{"formula": "ordered Hf₀.₂₅Zr₀.₇₅Se₂", "sg": "P1", "xc": "r2SCAN", "harmonic mean of the directional hole effective masses [mₑ]": 0.312, "mixing enthalpy with respect to Pca21 ZrSe₂ and Pca21 HfSe₂ [meV/atom]": -0.013}
{"formula": "Cd₂ZnSeTe₂", "sg": "Cmc2₁", "xc": "r2SCAN+SOC", "harmonic mean of the directional hole effective masses [mₑ]": 0.216}
{"formula": "potassium gold iodide K₂AuI₅", "sg": "C2/m", "xc": "mBEEF", "remark": "doubtful", "harmonic mean of the directional hole effective masses [mₑ]": 0.258}
{"formula": "BiInSb2Se6", "sg": "Cm", "xc": "rVV10", "remark": "doubtful", "harmonic mean of the directional hole effective masses [mₑ]": 0.252}
{"formula": "SrCaMg₄As₂P₂", "sg": "Cmmm", "xc": "r2SCAN", "remark": "doubtful", "harmonic mean of the directional hole effective masses [mₑ]": 0.477}
{"formula": "Ba₂SiTeS₃", "sg": "Cc", "xc": "SCAN", "harmonic mean of the directional hole effective masses [mₑ]": 0.636}
{"formula": "SiO2", "sg": "P212121", "xc": "PBEsol", "harmonic mean of the directional hole effective masses [mₑ]": 1.786}
{"formula": "calcium lanthanum indium selenide Ca₂LaInSe₄", "sg": "P2/m", "xc": "MS1", "remark": "doubtful: the gap is so narrow that the bands may be inverted", "harmonic mean of the directional hole effective masses [mₑ]": 0.494}
{"formula": "rubidium silver chloride Rb₂AgCl₇", "sg": "C2/m", "xc": "HISS", "remark": "doubtful", "harmonic mean of the directional hole effective masses [mₑ]": 3.904}
{"formula": "Sr₂BiSbO₆", "sg": "R3", "xc": "EV93", "remark": "doubtful", "harmonic mean of the directional hole effective masses [mₑ]": 4.454}
{"formula": "In₆Ga₂TeSe₇", "sg": "Cm", "xc": "r2SCAN+D4+SOC", "harmonic mean of the directional hole effective masses [mₑ]": 0.256}